Ag₂TiInO₄ (C2/m, monoclinic) by N12 (remark: not the ground state) -> magnetic moment 0.00 Bohr magnetons per atom
MgMoO4 (Cmcm) by r2SCAN meta-GGA -> hole conductivity effective mass (directional harmonic mean) 1.367 mₑ